First-principles data

With ωB97M-V//r2SCAN+rVV10, we obtain for the reaction O-H* + MoO2Br2 → O-MoO2Br* + HBr on methylated amorphous SiO2 as a model for SiOCH, with 2.8 Si–CH3 nm⁻² and 1.4 OH nm⁻² (1.45 nm² supercell) (remark: r2SCAN+rVV10 missed its lab check on barriers; one patch of a glass that a learned potential made; the slab may have a lower form) a transition-state energy relative to the adsorbed state of 0.98 eV and a transition-state level, with the zero of energy at the separated reactants of 0.26 eV.
With RPBE//rev-vdW-DF2, we obtain for the surface reaction RhO(chd)(ads) → RhO(ads) + chd(ads) on Rh(111) (chd: 1,3-cyclohexadiene) (remark: this method puts whole depositions too far uphill) a ΔrE for separately adsorbed species of 0.72 eV.
With HSE06 hybrid DFT, we obtain for the Mn_i–B_Si complex in silicon (Si) (charge +1, spin 5/2, about C3v symmetry, nucleus: B with 4 Si at 2.09 to 2.18 Å and 1 Mn at 2.21 Å, part of the defect, 2.21 Å from the atom with the most spin) (remark: in a test radical the isotropic part was over 25% off the all-electron value) a smallest-magnitude ¹¹B A-tensor principal component of -4.15 MHz, an intermediate-magnitude principal value of A(¹¹B) of -6.80 MHz, a principal ¹¹B hyperfine coupling constant with the largest absolute value of -6.80 MHz and a core polarisation term of the ¹¹B isotropic HFCC of -0.89 MHz.
With ωB97M-V/SMD//B3LYP-D4, we obtain for HF2⁻ attack on a Si(OH)3-OSi(OH)3 cluster representing SiO2 with Si–O bond rupture in aqueous medium (with 3 extra explicit water molecules and 1 M etchant, via an associative route) (remark: this method missed its lab check) an electronic energy of the product complex relative to the isolated reactants of -82.3 kJ mol⁻¹.
With TASK, we obtain for interstitial O near the interfaces of the HfO2/SiO2 stack on Si(001) (0.8 Å into the Si from interface 1, the upper (001) face of Si against SiO2, bonded to 2 Si at charge 0) (remark: one site in one model; shallow levels aren't counted) an equilibrium charge state for any Fermi level position in the Si gap of 0.00 e.
With r2SCAN meta-GGA, we obtain for InAs (F-43m) at 6.25% S occupancy of the As site (1.1×10²¹ S atoms per cm³) (ordered doping with neutral centers, lattice parameters constrained to undoped r2SCAN+rVV10 values, excluding spin-orbit coupling) (remark: not checked against measurements) a calculated intrinsic band gap of the host material of 0.128 eV.
With LAK on r2SCAN geometries, we obtain for an O atom (bonded to 3 Ga; 3.25 Å from the defect) at interstitial H (charge -1; as a hydroxyl; nearest metals Ga at 2.4 Å, Ga at 2.4 Å, Ga at 2.5 Å, Ga at 2.8 Å and Ga at 3.2 Å) in amorphous Ga2O3 (remark: such values missed their lab check; a learned potential made the glass; metals trap two of the electrons, and in HSE06 such forms are almost never as stable as charge +1; includes a lasting rearrangement of the glass) a ¹⁷O quadrupole coupling constant (C_Q) of 6.00 MHz.
Calculations on adsorbed HCN on the Al-terminated γ-TiAl(110) surface with rev-vdW-DF2 yield a change in zero-point energy upon adsorption of 0.06 eV, a net Bader charge of the adsorbate of -2.35 e, a ΔΦ upon adsorption (1 adsorbate per 1.37 nm²) of -0.14 eV and a highest unscaled harmonic adsorbate frequency ω_max of 2950 cm^-1.
With LAK on r2SCAN geometries, we obtain for a Ga atom (neighbours O at 1.84, 1.87 and 1.88 Å; nearest metal In at 3.03 Å; 1.68 Å from the defect) with the most spin in its sphere at an O vacancy (charge +1; the missing O was bonded to 2 Ga and 1 Zn; nearest metals Ga at 1.7 Å, Zn at 2.0 Å, Ga at 2.3 Å, Zn at 3.0 Å and In at 3.1 Å) in non-crystalline In–Ga–Zn oxide with [In]:[Ga]:[Zn] = 2:1:2 (remark: a learned potential made the glass; it may ionize in a larger cell; this form is never the stable one in HSE06) an atomic s spin population ρs in the PAW sphere of 0.112 electrons, a p-orbital spin population in the atom's PAW sphere of 0.096 electrons and a local d spin magnetization in the PAW sphere of 0.005 electrons.
Calculations on the reaction Si2H6* → SiH3SiH2* + H* on Ru(0001) precovered with 11.8 Si per nm² (1.02 nm² cell) with RPBE//rev-vdW-DF2 (remark: not checked against measurements; the surface itself rearranges; the layer rearranges into a lower form than its reference; the layer has a lower arrangement that the search missed) yield a ΔrE for separately adsorbed species of -1.44 eV.
With harmonic transition-state theory on rev-vdW-DF2, we obtain for AlH2(N(CH3)3)* → AlH2* + N(CH3)3* on the Ni(111) surface (remark: this method missed its lab check on barriers; only an estimate, as no saddle converged; a reactant or product has no intact minimum; further bonds break past the saddle) a log10(kf/s⁻¹) at 200 °C of 0.7, a log10(kf/s⁻¹) at 300 °C of 2.7 and a log10(kf/s⁻¹) at 400 °C of 4.0.
Calculations on the reaction TaCp(CO)* → Ta(Cp)* + CO* on N-terminated ε-TaN(10-11) with r2SCAN+rVV10//rev-vdW-DF2 (remark: this method puts whole depositions too far uphill) yield a ΔrE for separately adsorbed species of 1.14 eV.
Calculations on an O atom (bonded to N, and to Ti of the surface) of intact adsorbed NO on bare TiN(100) surface (coverage = 0.86/nm2) with RPBE ΔSCF on r2SCAN+rVV10 geometries (remark: not checked against measurements) yield an oxygen 1s core-electron binding energy shift (ΔCEBE) from O bonded to 2 H in gaseous H2O, after addition of the work function of the surface without adsorbate of -5.98 eV.
With r2SCAN meta-GGA, we obtain for the Mg_i defect in ordered Hf0.5Zr0.5O2 in P-1, no. 2 (ordered phase of the alloy) (remark: the guest may have taken a host atom's site; this charge state isn't settled) a Bader charge on Mg for defect charge state q = -2 of 1.74 e.
With LAK, we obtain for LaRh3Si2 in Imma, no. 74 (crystal structure from r2SCAN, cell edges c, a, b in order of increasing length) a ballistic conductance per unit area across the (111) plane of 0.187 ×10¹⁵ S/m².
With HISS, we obtain for the Ni_In defect in bixbyite indium oxide in Ia-3, no. 206 (In site with 6 O ligands, mean bond length 2.18 Å, net spin moment 0 μB when the charge is +1 and 1 μB when it is 0) (remark: a lower electronic state was found; such barriers missed their lab check, and real ones can be far lower) a Marcus-theory energy barrier to electron capture, initial charge +1 of 0.27 eV.